Formula & System & Method & Mean length of its Si-Si bonds to the surface (before the kick) [Å] & Si-Cl bond length within the group (before the kick) [Å] & Total Bader charge of the group (before the kick) [e] \\
\hline
H-terminated Si(100)-(2×1) (initially one H per dimer atom) with 5.1 H atoms per nm² replaced by Cl & recoil ejection of SiCl from the surface, kick along the outward normal to the group SiCl as a whole, which has 3 Si-Si bonds to the surface and whose Si lies 1.93 Å below the highest atom, 1.18 nm² cell at 0 K & r²SCAN & 2.38 & 2.06 & -0.08 \\